r2SCAN on r2SCAN+rVV10 geometries run on GaN(10-10) (clean surface), surface Ga atom (bonded to 4 N, and to Al of the adsorbate; 1.2 Å below the adsorbate-free surface's top heavy atom) beside intact adsorbed AlCl3, 1.01 nm⁻² coverage (remark: at best metastable, as a reacted form is lower) finished: Bader charge of Ga (ground state) = 1.54 e, Bader charge of Ga (with the core hole, counting its charge) = 1.86 e
r²SCAN run on Ga atom dissolved interstitially in amorphous Ni55W45, relaxed from the largest voids, site-averaged (remark: a learned potential made the glass) finished: Bader charge of Ga (at the easiest hop's saddle) = 0.05 e, Bader volume of Ga (at the easiest hop's saddle) = 12.5 Å³, magnetic moment of Ga (at the easiest hop's saddle) = 0 μB, distance from Ga to its nearest atom (at the easiest hop's saddle) = 2.30 Å
r²SCAN run on GaAs, silicon replacing arsenic adjacent to zinc replacing gallium, charge 0, atom: Ga with 1 Si at 2.38 Å and 3 As at 2.46 to 2.50 Å, 2.4 Å from the defect finished: Bader charge of Ga (ground state) = 0.49 e, change in the Bader charge of Ga (from the perfect crystal) = -0.18 e
r²SCAN run on MoP [P-6m2], Ga on Mo's site finished: Bader charge of Ga = 0.81 e, magnetic moment of Ga = 0 μB, relaxation volume = 4.6 Å³, shortest Ga-P distance = 2.52 Å, shortest Ga-Mo distance = 3.18 Å
r²SCAN run on Ga atom dissolved interstitially in amorphous Cu50Ta50, relaxed from the largest voids, site-averaged (remark: a learned potential made the glass) finished: Bader charge of Ga (at the easiest hop's saddle) = -0.22 e, Bader volume of Ga (at the easiest hop's saddle) = 14.7 Å³, magnetic moment of Ga (at the easiest hop's saddle) = 0 μB, distance from Ga to its nearest atom (at the easiest hop's saddle) = 2.27 Å
r²SCAN run on Ti3SiC2 [P63/mmc, hexagonal], vacancy-mediated migration of gallium, replacing silicon, with a silicon-site vacancy as its partner finished: Bader charge of Ga (in the lowest state) = -0.78 e, magnetic moment of Ga (in the lowest state) = 0 μB, relaxation volume (in the lowest state) = 2.9 Å³, shortest Ga-Ti distance (in the lowest state) = 2.72 Å, shortest Ga-Si distance (in the lowest state) = 2.98 Å
r²SCAN run on AuAl2 [Fm-3m, cubic], vacancy-mediated migration of gallium, replacing aluminum, with an aluminum-site vacancy as its partner finished: Bader charge of Ga (at the transition state) = 0.48 e, magnetic moment of Ga (at the transition state) = 0 μB, relaxation volume (at the transition state) = 1.5 Å³, shortest Ga-Au distance (at the transition state) = 2.60 Å, shortest Ga-Al distance (at the transition state) = 2.98 Å
r²SCAN run on GaP, silicon replacing gallium adjacent to the phosphorus vacancy, net charge 0 e (remark: the vacancy's electrons may be shared out unevenly) finished: Bader charge of Ga (mean over 2 atoms 2.6 Å from the defect's centre) = 0.56 e, Bader charge of P (one atom 2.9 Å from the defect's centre) = -0.95 e, Bader charge of P (mean over 2 atoms 3.0 Å from the defect's centre) = -0.97 e, Bader charge of Ga (one atom 3.2 Å from the defect's centre) = 0.74 e, Bader charge of P (mean over 2 atoms 3.7 Å from the defect's centre) = -0.78 e, Bader charge of Ga (mean over 5 atoms 4.0 Å from the defect's centre) = 0.80 e
r2SCAN on r2SCAN+rVV10 geometries run on bare Ge(100) in the p(2×2) buckled-dimer reconstruction, Ga atom (bonded to 3 C, and to Ge of the surface) of intact adsorbed GaEt3, 0.78 nm⁻² coverage (remark: at best metastable, as a reacted form is lower) finished: Bader charge of Ga (ground state) = 1.12 e, Bader charge of Ga (with the core hole, counting its charge) = 1.24 e, adsorbate's gain of Bader electrons with the core hole (which overstates the charge transfer) = 0.48